WC run on CuAlTe2 (space group I-42d) (remark: doubtful: it includes the strain energy of another functional's geometry) finished: ΔEf = -0.3 eV/atom